DFT results

| Crystal | Symmetry | Case | Method | Remark | Result |
|---|---|---|---|---|---|
| Au3Nb | #123 | - | HSE06 | - | average DOS within approximately ±0.2 eV of the Fermi level 0.423 states/eV per atom; average v_F 8.311 10⁵ m/s |
| zinc monoarsenide (ZnAs) | #61 | uniaxial strain ε = -0.8% along [010] | r²SCAN | - | elastic strain energy 0.473 meV/atom; uniaxial stress σ (positive in tension) -0.994 GPa |
| BrI2K3 | #164 | - | SCAN | doubtful: it includes the strain energy of another functional's geometry | formation energy -1.90 eV per atom |
| AgMg2Zr2 | #139 | - | PBEsol | - | formation energy -0.11 eV per atom |